formula & case & method & remark & ionization potential [eV] \\
\hline
CuInP2Se6 & sheet, +1% uniaxial strain along a shortest lattice vector & r²SCAN & - & 5.16 \\
TeI & sheet, +1.5% biaxial strain in its plane & GGA-PBEsol & - & 5.44 \\
In$_{3}$GaS$_{4}$ & freestanding sheet, biaxial in-plane strain ε = -0.5% & GGA-PBE & doubtful & 6.43 \\
cadmium dibromide & freestanding sheet, at the lattice parameters of CdCl$_{2}$ & rSCAN & - & 7.39 \\
WSTe & freestanding sheet & GGA-PBE & doubtful & 4.30 \\
germanium(II) telluride & freestanding sheet, biaxial in-plane strain ε = +1% & r²SCAN & - & 4.48 \\
YInTe$_{2}$Cl$_{2}$ & freestanding sheet, biaxial in-plane strain ε = +4.8% & GGA-PBE & doubtful & 5.93 \\
gallium monoselenide & freestanding sheet, in-plane uniaxial ε = +1.5%, ⊥ shortest lattice translation & PBE+SOC & - & 5.77 \\
AlIn$_{4}$GaTe$_{3}$Se$_{3}$ & freestanding sheet, biaxial in-plane strain ε = +1.5% & HSE06@PBE & doubtful & 5.78 \\
HgSbSeS$_{2}$ & freestanding sheet, biaxial in-plane strain ε = +1.6% & GGA-PBEsol & - & 5.93 \\
GeAsSe & freestanding sheet, biaxial in-plane strain ε = +1% & GGA-PBEsol & - & 5.70 \\
Sc$_{2}$SeTe$_{2}$ & freestanding sheet & GGA-PBEsol & doubtful & 5.34 \\
SnGeF$_{8}$ & freestanding sheet, at the lattice parameters of TiSnF$_{8}$ & HSEsol & - & 12.46 \\
PtS2 & sheet, on the lattice of PtSe2 & HSE & - & 6.83 \\
Zr$_{2}$Sn$_{2}$TeS$_{3}$Se$_{4}$ & freestanding sheet & HSE06@PBE & doubtful & 6.31 \\
Pt$_{2}$SSe$_{3}$ & freestanding sheet & GGA-PBEsol & doubtful & 5.95 \\